Computed values

Formula  Symmetry  System  Method  Result
monoclinic FeCo3Pt3  Cm, No. 8  in the FeCo3Ni3 lattice  DFT-r2SCAN  D(E) averaged from about 0.2 eV below to about 0.2 eV above E_F 0.676 states/eV per atom; spin polarisation in the vicinity of the Fermi level -52.83 %; highest spin moment of any atom 2.776 μ_B
monoclinic ordered Cs0.4Na0.6Br  C2/m, No. 12  -  SCAN  electron effective mass 0.37 m0
tetragonal ZrFe2Pd9  P4/mmm, No. 123  -  DFT-PBEsol  D(E) averaged from about 0.4 eV below to about 0.4 eV above E_F 0.870 states/eV per atom; spin polarisation in the vicinity of the Fermi level -37.01 %; highest spin moment of any atom 3.303 μ_B
Pb2SnZr3O9  P4/mmm  -  PBE0@PBE  computed E_g (direct) 3.829 eV
rhombohedral LaLuO3 (lanthanum lutetium oxide)  R-3c, No. 167  -  DFT-PBEsol  mean atomic volume 14.5 Å^3/atom
tetragonal Ta4Ir5P5  I-4, No. 82  at 2 GPa  DFT-r2SCAN  electron effective mass 0.37 m0
rhombohedral KGdSSe  R3m, No. 160  -  DFT-r2SCAN  C33 67.00 GPa; C44 26.45 GPa; highest spin moment of any atom 6.770 μ_B; Hill-averaged Poisson ratio 0.225; longitudinal sound speed in the polycrystalline material 4.112 km/s; transverse sound velocity v_t of the polycrystalline aggregate 2.449 km/s
CaPt2AlGa  P4/nmm  on the lattice of CaPt2AlSi  DFT-PBEsol  C33 202.5 GPa; C44 39.54 GPa; Hill-averaged Poisson ratio 0.393; longitudinal sound speed in the polycrystalline material 4.258 km/s; transverse sound velocity v_t of the polycrystalline aggregate 1.789 km/s; Θ_D (elastic) 231.2 K
tetragonal Na4UO5  I4/m, No. 87  -  DFT-r2SCAN  mean atomic volume 13.0 Å^3/atom
cubic SrPbZrVO6  F-43m, No. 216  in the SrCaZrVO6 lattice  DFT-r2SCAN  net magnetic moment μ 0.10 μB/atom
monoclinic RuNi2Cu3  Pm, No. 6  +2% equibiaxial strain in (010)  HSEsol  computed electronic band gap 0.00 eV
monoclinic PdOF3  C2/m, No. 12  -  MS1  D(E) averaged from about 0.2 eV below to about 0.2 eV above E_F 0.929 states/eV per atom
tetragonal BiSbTe  P4/nmm, No. 129  -  DFT (LDA)  mean atomic volume 29.1 Å^3/atom
rhombohedral Na2InBiI6  R3, No. 146  -0.5% equibiaxial strain in (0001)  mBEEF  harmonic mean of the directional hole effective masses 0.446 m0
tetragonal Pd5PbP  P4/mmm, No. 123  -  DFT (LDA)  D(E) averaged from about 0.2 eV below to about 0.2 eV above E_F 0.396 states/eV per atom
rhombohedral HfNb2WC3  R3m, No. 160  -  SOGGA11  mean atomic volume 12.6 Å^3/atom
tetragonal ZrFe4Al8  I4/mmm, No. 139  at 5 GPa  MACE-MPA-0 (machine-learned potential)  C44 73.50 GPa; Hill-averaged Poisson ratio 0.252; longitudinal sound speed in the polycrystalline material 7.399 km/s; transverse sound velocity v_t of the polycrystalline aggregate 4.260 km/s; Θ_D (elastic) 589.5 K
ZrTiPd2  P4/mmm  -1.5% biaxial strain in the (001) plane, other dimensions held  DFT-HSE06  D(E) averaged from about 0.2 eV below to about 0.2 eV above E_F 0.596 states/eV per atom; avg. Fermi velocity v_F 5.303 10⁵ m/s
cubic Pt7Pd  Fm-3m, No. 225  +0.75% equibiaxial strain in (001)  DFT-r2SCAN  ρ 19.93 g cm⁻³; ⟨d_NN⟩ 2.780 angstrom; shortest bond length from Pt to its first coordination sphere 2.780 angstrom; largest Pt–ligand distance in the first coordination shell 2.805 angstrom; strain perpendicular to the (001) plane -1.067 %
tetragonal Mg6SnAl  P4/mmm, No. 123  -  DFT-r2SCAN  ΔH_f -0.06 eV per atom
rhombohedral Ca2AuO2Cl  R-3m, No. 166  -2% equibiaxial strain in (0001)  DFT (LDA)  harmonic mean of the directional hole effective masses 0.673 m0; ΔE vs. the undeformed cell 6.152 meV/atom; average in-plane stress (σ_xx + σ_yy)/2 (tensile > 0) -2.833 GPa
orthorhombic TlInCuCl2Br2  Cmmm, No. 65  -  DFT-PBEsol  ρ 5.754 g cm⁻³; ⟨d_NN⟩ 2.650 angstrom; lattice parameter along the a axis 6.654 angstrom; unit cell dimension b 16.00 angstrom; lattice constant c 6.649 angstrom
AmI3  P63/m  -  DFT-PBEsol  ΔH_f -1.40 eV per atom
Sc6Ni3Zn3BC2  C2/m  -  DFT-r2SCAN  D(E) averaged from about 0.4 eV below to about 0.4 eV above E_F 0.654 states/eV per atom